Crystal; System; Theory; Effective coordination number of Ga; Mean bond length of Ga [Å]; Effective coordination number of Hf; Mean bond length of Hf [Å]; Effective coordination number of Zr; Mean bond length of Zr [Å]
Pca2₁ Hf0.5Zr0.5O2 with 12.5% Ga on cation sites, compensated by vacancies on 3.12% of O sites; clamped to the polar phase's (001) plane at 0% biaxial strain, in its own lowest orientation, one quasi-random Hf14Zr14Ga4O62 cell; r²SCAN+rVV10; 5.1; 1.960; 6.4; 2.116; 6.4; 2.129